Simulation summary

r2SCAN meta-GGA run on LaSc2Au4Al [R-3m] finished: interband ε2 (3 eV) = 8.4, interband ε2 (5 eV) = 7.2